A (10-10)-oriented film of CdSe (cadmium selenide) (roughly 11 Å in thickness, outermost Se sites occupied by Te) was studied in BLYP, where its ionization energy equals 4.80 eV.